First-principles data

At the r²SCAN+rVV10 level, a surface Ir atom (bonded to 9 Ir, and to C and Al of the adsorbate; 0.2 Å above the adsorbate-free surface's top heavy atom; one of 2 alike) beside intact adsorbed AlEt3 on adsorbate-free Ir (111) facet (surface concentration Γ = 0.98 nm⁻²) (remark: partly dissociated, with a bond stretched by over 18%) shows a length of the shortest iridium–iridium bond of 2.68 angstrom, a max. Ir-Ir bond distance of 2.85 angstrom, a bond length between surface Ir and adsorbate C of 2.19 angstrom and a bond length between surface Ir and adsorbate Al of 2.53 angstrom.